{"compound": "α-cristobalite SiO2(100)", "system": "7.5 Å film", "method": "GGA-PBEsol", "mean nearest-neighbour (NN) spacing [Å]": 1.633, "z_max − z_min of the slab's atomic positions [Å]": 4.602, "smallest interatomic separation [Å]": 1.627}